Calculations on CdGaSbS (R3m) with r2SCAN+SOC (remark: The undoped crystal's own electrons and holes change the coefficient by 10 μV/K or more up to 10¹⁸ per cm³ at 600 K and up to 10¹⁹ at 900 K, and the second set's often at heavier doping and lower temperature too. Those values hang on the gap, and on giving electrons and holes the same relaxation time. r2SCAN usually makes a gap too narrow. HSE06 gives these bands a gap of 0.68 eV) yield a undoped Seebeck coefficient (300 K) of -52 μV/K, a undoped Seebeck coefficient (600 K) of -51 μV/K and a undoped Seebeck coefficient (900 K) of -52 μV/K.
With r2SCAN+SOC, we obtain for palladium(IV) oxide (Pnnm) (remark: The undoped crystal's own electrons and holes change the coefficient by 10 μV/K or more up to 10²⁰ per cm³ at 600 K and up to 10²¹ at 900 K, and the second set's often at heavier doping and lower temperature too. Those values, of which some even have their sign reversed, hang on the gap, and on giving electrons and holes the same relaxation time. r2SCAN usually makes a gap too narrow. HSE06 gives these bands a gap of 1.41 eV) a undoped Seebeck coefficient (300 K) of 107 μV/K, a undoped Seebeck coefficient (600 K) of -40 μV/K and a undoped Seebeck coefficient (900 K) of -81 μV/K.
Calculations on Cu2HgSnTe3S (Cm) with r2SCAN+SOC (remark: The undoped crystal's own electrons and holes change the coefficient by 10 μV/K or more up to 10²⁰ per cm³ at 300 K, up to 10²⁰ at 600 K and up to 10²⁰ at 900 K, and the second set's often at heavier doping and lower temperature too. Those values, of which some even have their sign reversed, hang on the overlap, and on giving electrons and holes the same relaxation time. r2SCAN can close a real gap. HSE06 gives these bands a gap of 0.25 eV) yield a undoped Seebeck coefficient (300 K) of 4 μV/K, a undoped Seebeck coefficient (600 K) of -11 μV/K and a undoped Seebeck coefficient (900 K) of -23 μV/K.
With r2SCAN+SOC, we obtain for Sc2Se3 (R-3) (remark: The undoped crystal's own electrons and holes change the coefficient by 10 μV/K or more up to 10¹⁸ per cm³ at 900 K, and the second set's often at heavier doping and lower temperature too. Those values hang on the gap, and on giving electrons and holes the same relaxation time. r2SCAN usually makes a gap too narrow. HSE06 gives these bands a gap of 1.68 eV) a undoped Seebeck coefficient (600 K) of 436 μV/K and a undoped Seebeck coefficient (900 K) of 310 μV/K.
With HSE06+SOC, we obtain for Cu2CdGeTe2Se2 (C2) a undoped Seebeck coefficient (best conducting, 600 K) of -338 μV/K, a undoped Seebeck coefficient (best conducting, 900 K) of -266 μV/K, a undoped Seebeck coefficient (second, 600 K) of -369 μV/K, a undoped Seebeck coefficient (second, 900 K) of -238 μV/K, a undoped Seebeck coefficient (third, 600 K) of -379 μV/K and a undoped Seebeck coefficient (third, 900 K) of -188 μV/K.
Calculations on FePSe (P21/c) with r2SCAN+SOC (remark: The undoped crystal's own electrons and holes change the coefficient by 10 μV/K or more up to 10¹⁸ per cm³ at 300 K, up to 10²⁰ at 600 K and up to 10²⁰ at 900 K, and the second set's often at heavier doping and lower temperature too. Those values, of which some even have their sign reversed, hang on the gap, and on giving electrons and holes the same relaxation time. r2SCAN usually makes a gap too narrow. HSE06 gives these bands a gap of 0.94 eV) yield a undoped Seebeck coefficient (third, 300 K) of 128 μV/K, a undoped Seebeck coefficient (third, 600 K) of 69 μV/K and a undoped Seebeck coefficient (third, 900 K) of -54 μV/K.
Calculations on KPd2O3 (R-3m) with HSE06+SOC yield a undoped Seebeck coefficient (a, 900 K) of 234 μV/K and a undoped Seebeck coefficient (c, 900 K) of -812 μV/K.
With HSE06+SOC, we obtain for ordered Cd0.5Zn0.5SnAs2 (I-4) a undoped Seebeck coefficient (300 K) of -611 μV/K, a undoped Seebeck coefficient (600 K) of -289 μV/K and a undoped Seebeck coefficient (900 K) of -185 μV/K.
Calculations on AgAuTe (C2/m) with HSE06+SOC yield a undoped Seebeck coefficient (best conducting, 300 K) of 9 μV/K, a undoped Seebeck coefficient (best conducting, 600 K) of 16 μV/K, a undoped Seebeck coefficient (best conducting, 900 K) of 20 μV/K, a undoped Seebeck coefficient (second, 300 K) of 4 μV/K, a undoped Seebeck coefficient (second, 600 K) of 10 μV/K and a undoped Seebeck coefficient (second, 900 K) of 21 μV/K.
Calculations on Li3NdSb2 (P-3m1) with HSE06 yield a undoped Seebeck coefficient (a, 300 K) of -212 μV/K, a undoped Seebeck coefficient (a, 600 K) of -166 μV/K, a undoped Seebeck coefficient (a, 900 K) of -130 μV/K, a undoped Seebeck coefficient (c, 300 K) of 148 μV/K, a undoped Seebeck coefficient (c, 600 K) of 124 μV/K and a undoped Seebeck coefficient (c, 900 K) of 117 μV/K.
Calculations on BaCuScS3 (Cmcm) with HSE06+SOC yield a undoped Seebeck coefficient (a, 900 K) of -318 μV/K, a undoped Seebeck coefficient (b, 900 K) of -495 μV/K and a undoped Seebeck coefficient (c, 900 K) of 166 μV/K.
With r2SCAN+SOC, we obtain for LiBeP (P4/nmm) a undoped Seebeck coefficient (900 K) of -19 μV/K.